A 2D sheet of NaH3O2 (space group No. 61) (1 ML) was studied in HSE06+D3, where its valence band maximum below the vacuum level equals 6.80 eV.